{"compound": "amorphous Hf0.55Al0.45O0.71N0.71", "method": "r2SCAN+rVV10", "remark": "a learned potential made the glass", "average BEC of Al [e]": 2.85, "average BEC of Hf [e]": 4.66, "average BEC of N [e]": -2.95, "average BEC of O [e]": -2.47}
{"compound": "amorphous Ge26Sn5Se69", "method": "r2SCAN+rVV10", "remark": "a learned potential made the glass", "average BEC of Ge [e]": 2.42, "average BEC of Se [e]": -1.11, "average BEC of Sn [e]": 2.75}
{"compound": "amorphous Ge30Si28Se42", "method": "r2SCAN+rVV10", "remark": "a learned potential made the glass", "average BEC of Ge [e]": 0.84, "average BEC of Se [e]": -1.62, "average BEC of Si [e]": 1.52}
{"compound": "amorphous Al53Ti47 oxide", "method": "r2SCAN+rVV10", "remark": "a learned potential made the glass", "average BEC of Al [e]": 3.10, "average BEC of O [e]": -2.20, "average BEC of Ti [e]": 4.66}
{"compound": "amorphous 58.6Ta2O5–13.8Al2O3–27.6ZrO2 (mol%)", "method": "r2SCAN+rVV10", "remark": "a learned potential made the glass", "average BEC of Al [e]": 3.29, "average BEC of O [e]": -2.40, "average BEC of Ta [e]": 5.95, "average BEC of Zr [e]": 5.30}
{"compound": "amorphous Si70Zn30 oxide", "method": "r2SCAN+rVV10", "remark": "a learned potential made the glass", "average BEC of O [e]": -1.65, "average BEC of Si [e]": 3.19, "average BEC of Zn [e]": 1.96}
{"compound": "amorphous 46Bi2O3–35PbO–19ZnO (mol%)", "method": "r2SCAN+rVV10", "remark": "a learned potential made the glass; the cells have voids", "average BEC of Bi [e]": 3.68, "average BEC of O [e]": -2.48, "average BEC of Pb [e]": 2.80, "average BEC of Zn [e]": 2.14}
{"compound": "amorphous 62.2ZnO–26.7SiO2–6.7In2O3–4.4Ga2O3 (mol%)", "method": "r2SCAN+rVV10", "remark": "a learned potential made the glass", "average BEC of Ga [e]": 2.80, "average BEC of In [e]": 3.15, "average BEC of O [e]": -1.90, "average BEC of Si [e]": 3.20, "average BEC of Zn [e]": 2.09}
{"compound": "amorphous 58.8SnO2–17.6In2O3–23.5GeO2 (mol%)", "method": "r2SCAN+rVV10", "remark": "a learned potential made the glass", "average BEC of Ge [e]": 3.58, "average BEC of In [e]": 3.40, "average BEC of O [e]": -2.03, "average BEC of Sn [e]": 4.07}
{"compound": "amorphous In17Sb12Te63Se8", "method": "r2SCAN+rVV10", "remark": "a learned potential made the glass", "average BEC of In [e]": 3.10, "average BEC of Sb [e]": 3.56, "average BEC of Se [e]": -2.72, "average BEC of Te [e]": -1.16}
{"compound": "amorphous As45Te29Se26", "method": "r2SCAN+rVV10", "remark": "a learned potential made the glass", "average BEC of As [e]": 1.15, "average BEC of Se [e]": -1.33, "average BEC of Te [e]": -0.55}
{"compound": "amorphous 63.4SiO2–36.6SrO (mol%)", "method": "r2SCAN+rVV10", "remark": "a learned potential made the glass", "average BEC of O [e]": -1.73, "average BEC of Si [e]": 3.06, "average BEC of Sr [e]": 2.41}